Simulation summary

r²SCAN ΔSCF on HSE06 geometries predicts that a Zr atom (bonded to 5 O at 1.98 to 2.14 Å; 2.2 Å from the defect's centre; 1.0 Å into the amorphous ZrO2 from the interface) at an O vacancy (charge +2; 0.1 Å into the amorphous Al2O3 from the interface) in a stack of a-ZrO₂/a-Al₂O₃ stack (remark: atoms' shifts narrowly missed their lab check; one small model of the interface; includes a wider rearrangement of the stack; atoms move off their sites; the defect has rebonded away from its first site) has a core-level Zr 3d binding-energy shift (relative to the same atom without the defect) of 0.51 eV.